Calculated properties

| crystal | symmetry | case | observed | method | result |
|---|---|---|---|---|---|
| anatase (titanium dioxide) | - | (101) face | TiO2 (anatase, I41/amd): mean surface energy 0.74 J/m² (anhydrous surface) | r²SCAN | surface energy 0.67 J/m² |
| tetragonal Rb₂ZnSnTe₄ | I4̄ | - | - | HSE | volume 40.4 Å³ per atom |